Al-terminated Al3Ti(110) surface with adsorbed Al(N(CH3)2)I by rev-vdW-DF2 (remark: this method missed its lab check) => E_f [Al(s)/CH4(g)/NH3(g)/HI(g)/H2(g) references] -1.42 eV
reaction Ru(PhEt)(chd)* + O* → Ru(cyclo[CH2CHCHCHCHCH])(PhEt)* + OH* on Ru(0001) precovered with 5.0 O per nm², 1.59 nm² cell, PhEt: ethylbenzene, chd: 1,3-cyclohexadiene by optB88-vdW//rev-vdW-DF2 (remark: the same calculation in rev-vdW-DF2 missed its lab check on clean surfaces' barriers; the clean surface's cell may differ in width) => change in transition-state energy from the clean surface, with both energies relative to the gas 0.66 eV
first intermediate in the aqueous cleavage of the Si-N bond of Si(NH2)(OH)2-NH2 (a cluster model of silicon nitride) by HF with H3O⁺, 3 further explicit waters, etchant at 1 mol/L, its parts already together, associative path; at this point: adduct by ωB97M-V/SMD//B3LYP-D4 => Wiberg bond index of the Si–N bond to the leaving group 0.46, IAO-derived charge of the silicon center 1.87 e, leaving N atom charge (IAO) -0.77 e
silicon (100)-(2×1) surface in which every dimer carries one OH group and one hydrogen atom (OH always on the same side of the row), reaction O-[C3H9Si]* + Ru(EtCp)2 → O-Ru(EtCp)* + [C3H9Si]EtCp (Ru(EtCp)2 = bis(ethylcyclopentadienyl)ruthenium) at a full inhibitor layer of (dimethylamino)trimethylsilane (bound by SiMe3(NMe2) + H* → SiC3H9* + C2H7N; 3.4 per nm²), 1.18 nm² slab cell, gas phase at 10 Pa by transition-state theory on ωB97M-V//r2SCAN+rVV10 (remark: not checked against measurements; crowded by its periodic images; from a constrained structure, not a true saddle; the final products' energy is unknown; with estimated vibrations) => log10 of the site-normalized net reaction rate in s⁻¹ at 150 °C, with competing channels neglected -75.7, log10 of the site-normalized net reaction rate in s⁻¹ at 250 °C, with competing channels neglected -61.9, log10 of the site-normalized net reaction rate in s⁻¹ at 350 °C, with competing channels neglected -52.5